Computed values

α-cristobalite SiO2(101) with 4.9 single silanols per nm², reaction O-H* + Ru(tmm)(CO)3 → O-Ru(CO)3(tmm·H)* (Ru(tmm)(CO)3 = tricarbonyl(trimethylenemethane)ruthenium) at a full inhibitor layer of (dimethylamino)trimethylsilane (bound by SiMe3(NMe2) + H* → SiC3H9* + C2H7N; 2.5 per nm²), less one molecule per cell,, 1.63 nm² cell / optB88-vdW//r²SCAN+rVV10 (remark: not checked against measurements) / transition-state level, with the zero of energy at the separated reactants 0.20 eV / ETS − EIS, with the adsorbed state as initial state (IS) 1.14 eV / change in transition-state energy on inhibition, inhibited minus uninhibited, most favourable site on each surface -0.17 eV / energy of the adsorbed products relative to the separated reactants -0.86 eV
amorphous HfO2 with 6.7 OH per nm², reaction [C4H9S]* + Y(MeCp)3 → MeCp* + [C4H9S]Y(MeCp)2 (Y(MeCp)3 = tris(methylcyclopentadienyl)yttrium) at a full inhibitor layer of butanethiol (bound by BuSH + OH* → C4H9S* + H2O; 3.3 per nm²), less one molecule per cell,, 1.19 nm² cell, gas at 10 Pa / transition-state theory on optB88-vdW//r²SCAN+rVV10 (remark: not checked against measurements; from a constrained structure, not a true saddle; one patch of a glass that a learned potential made; the constraint may raise the top; the products lie above the transition state; the separated products may be too high; with estimated vibrations) / log10 of the site-normalised net rate (s⁻¹) at 150 °C, parallel reactions not considered -20.2 / log10 of the site-normalised net rate (s⁻¹) at 250 °C, parallel reactions not considered -12.6 / log10 of the site-normalised net rate (s⁻¹) at 350 °C, parallel reactions not considered -9.4
pristine W(110), reaction MoOF4 → MoF4* + O* at a full inhibitor layer of butanethiol (bound by BuSH → C4H9S* + ½ H2; 6.1 per nm²), less one molecule per cell,, simulation cell cross-section 1.48 nm² / r²SCAN+rVV10 (remark: not checked against measurements; the reference layer relaxed to a lower form) / energy of the adsorbed products relative to the separated reactants -3.88 eV
pristine TiN(100), WOCl4 adsorbed on a full inhibitor layer of aniline (bound by aniline → C6H6N* + ½ H2; 4.5 per nm²), simulation cell cross-section 1.78 nm² / r²SCAN+rVV10 (remark: not checked against measurements; the adsorbed precursor is ionized, so this holds only at about one per cell) / molecular adsorption energy (negative if bound) -0.97 eV